compound & case & theory & remark & passivation reaction energy (negative if exothermic) exchanging atoms with hcp Zn and α-Ga (Fermi level at mid-gap of Al0.25Ga0.75N) [eV] \\
\hline
Ga dangling bond with three N back-bonds where Zn replaces the Ga, near the Si$_{3}$N$_{4}$/Al$_{0.25}$Ga$_{0.75}$N interface on the polar faces & 0.6 Å into the Al0.25Ga0.75N from interface 1, the metal face, (0001), of Al0.25Ga0.75N against Si3N4 & HISS & one site in one model; a hybrid's energy for a metal is a doubtful reference; not checked against measurements & 0.46 \\